| Formula | Case | Theory | Length of the shortest bond between central Cr and ligand Cl [Å] | Longest Cr(center)–Cl(ligand) distance [Å] | Narrowest Cl–Cr–Cl angle [deg] | Maximum bond angle θ(Cl-Cr-Cl) [deg] |
|---|---|---|---|---|---|---|
| gaseous CrCl4⁻ | quartet, anion of: chromium tetrachloride | ωB97X-D3(BJ) | 2.193 | 2.240 | 104 | 131 |